Computed values

Within r²SCAN, Th$_{2}$Rh$_{3}$Ge$_{5}$ [Ibam, No. 72] is found to have a net magnetic moment μ of 0.00 μ_B/atom.
Within r²SCAN, Sc$_{2}$AgAl$_{3}$ [P$\bar{6}$m2, No. 187] is found to have a net magnetic moment μ of 0.00 μ_B/atom.
Within r2SCAN+U, Sm2MnMoO6 [P21/c] (remark: 4f moments left out; the magnetic order is undecided) is found to have a net magnetic moment μ of 0.00 μ_B/atom.
Within GGA-PBE, Ba$_{2}$Mn$_{3}$CuSb$_{4}$ [I$\bar{4}$2d, No. 122] is found to have a net magnetic moment μ of 0.40 μ_B/atom.
Within r2SCAN+U, Mn$_{2}$OCl$_{2}$ [I$\bar{4}$m2, No. 119] is found to have a net magnetic moment μ of 0.00 μ_B/atom.
Within r²SCAN, LaSF [P4/nmm, No. 129] is found to have a net magnetic moment μ of 0.00 μ_B/atom.
Within r²SCAN, KFeTi$_{2}$O$_{6}$ [Immm, No. 71] is found to have a net magnetic moment μ of 0.00 μ_B/atom.
NiBeGa2 [P4mm] was studied in r²SCAN, where its net magnetic moment μ equals 0.00 μ_B/atom.
Li$_{2}$WO$_{4}$-IV was studied in r²SCAN, where its net magnetic moment μ equals 0.00 μ_B/atom.
Within r2SCAN+rVV10, Ti$_{2}$CBr$_{2}$ [P$\bar{3}$m1, No. 164] is found to have a net magnetic moment μ of 0.00 μ_B/atom.
Within r²SCAN, KBiIn$_{2}$O$_{6}$ [C2/m, No. 12] is found to have a net magnetic moment μ of 0.00 μ_B/atom.
BeHBO$_{3}$ [P2$_{1}$, No. 4] was studied in GGA-PBE, where its net magnetic moment μ equals 0.00 μ_B/atom.
CoFe$_{4}$GaO$_{8}$ [R3m, No. 160] was studied in r2SCAN+U, where its net magnetic moment μ equals 1.14 μ_B/atom.
Within GGA-PBE, AgNdS$_{2}$ [P2$_{1}$/c, No. 14] (remark: 4f moments left out) is found to have a net magnetic moment μ of 0.00 μ_B/atom.
Within r²SCAN, KSmGeSe$_{4}$ [P2$_{1}$, No. 4] (remark: 4f moments left out) is found to have a net magnetic moment μ of 0.00 μ_B/atom.
Ba$_{4}$FeTaO$_{8}$ [Cmmm, No. 65] was studied in r2SCAN+U, where its net magnetic moment μ equals 0.00 μ_B/atom.